With WC, we obtain for Ti6AgAu [Pm-3] a cell volume per atom of 16.2 Å³/atom. Calculations on the Ca-Ir-Ga-Mg compound CaIrGaMg [R3m, rhombohedral] with DFT-PBEsol yield an electronic DOS in a window of about ±0.2 eV centered on the Fermi energy of 0.634 states/eV per atom, an average band velocity magnitude at E_F of 4.214 10⁵ m/s, a Hill-averaged shear modulus G_H of 20.16 GPa, a Young's modulus E in the Hill approximation of 53.95 GPa, a C11 of 112.6 GPa and a C12 of 69.77 GPa. Calculations on MgPtPdSi (magnesium platinum palladium silicide) [Pmmm, orthorhombic] with mBEEF yield an electronic DOS in a window of about ±0.2 eV centered on the Fermi energy of 0.386 states/eV per atom and an average band velocity magnitude at E_F of 7.233 10⁵ m/s. Calculations on La2Co4ZnGe3 (lanthanum cobalt zinc germanide) [P-4m2, tetragonal] with MACE-MPA-0 (machine-learned potential) (remark: without LO-TO splitting) yield a top zone-centre optical mode of 248 cm-1. Calculations on the La-Ag-In compound LaAg2In2 [Fmmm, orthorhombic] with DFT-HSE06 yield a computed band gap of 0.00 eV. With DFT-r2SCAN, we obtain for MgY3N (magnesium yttrium nitride) [Pm-3m, cubic] (+3% biaxial strain in (001), no Poisson relaxation) a frequency of the lowest Γ-point optical mode (negative values denote imaginary frequencies) of 115.7 cm-1. Calculations on YHf2N3 (yttrium hafnium nitride) [I4/mmm, tetragonal] with DFT-PBEsol yield a C33 of 543.8 GPa, a C44 of 149.0 GPa, a Poisson's ratio (Voigt–Reuss–Hill average) of 0.219, a polycrystalline longitudinal sound velocity of 6.487 km/s, a polycrystalline shear wave velocity of 3.891 km/s and a θ_D^el of 556.5 K. With DFT-PBEsol, we obtain for the Mg-Rh-Cu compound Mg4RhCu [I422, tetragonal] a ΔH_f of -0.26 eV atom⁻¹. Calculations on Ba2Er2O5 (barium erbium oxide) [C2/m, monoclinic] with DFT-PBEsol yield a calculated density of 7.607 g/cm³, an average nearest-neighbor distance ⟨d_NN⟩ of 2.321 angstrom, a lattice constant a of 12.18 angstrom, a b lattice parameter of 4.239 angstrom, a lattice parameter c of 6.987 angstrom and a β (conventional cell) of 123.5 deg. Calculations on Y2CN2O2 [P-3m1] (+1.5% biaxial strain in the (0001) plane) with DD-RSH-CAM yield a computed band gap of 6.08 eV. Calculations on MgGa2SnN4 (magnesium gallium tin nitride) [Pmm2, orthorhombic] with DFT-PBEsol yield a cell volume per atom of 12.6 Å³/atom. With DFT-r2SCAN, we obtain for LiAgGa2Te4 (lithium silver gallium telluride) [I-4, tetragonal] (uniaxial strain ∥ [110]: +2.4%) a strain energy of 2.106 meV atom⁻¹ and a uniaxial tensile stress (negative in compression) of 0.916 GPa.